We ran PBEsol on Ge2SSe [Cm] and found that its density is 5.198 g/cm³, its mean distance to the nearest neighbour is 2.586 Å, its lattice constant a is 6.799 Å, its lattice constant b is 3.839 Å, its lattice constant c is 6.636 Å and its β of the conventional cell is 109.1 °. We ran PBEsol on Mg2LiAu [R-3m] (2 + 2 superlattice) and found that its density is 5.787 g/cm³, its mean distance to the nearest neighbour is 2.741 Å, its lattice constant a is 4.650 Å, its lattice constant c is 23.22 Å, its mean distance from Li to its 8 nearest neighbours is 2.917 Å and its mean distance from Au to its 8 nearest neighbours is 2.822 Å.